DFT-PBEsol run on CsAgTeCl6 (P312, no. 149) finished: cell volume per atom = 34.6 Å^3/atom
BEEF-vdW run on Mg4Nb4FeRu3Ni4 (P-43m, no. 215) finished: cell volume per atom = 14.8 Å^3/atom
DFT (r2SCAN) run on CoPt3Se6 (R-3, no. 148) finished: cell volume per atom = 20.3 Å^3/atom
DFT (r2SCAN) run on Sr4CaZn (P4/mmm, no. 123) finished: cell volume per atom = 44.6 Å^3/atom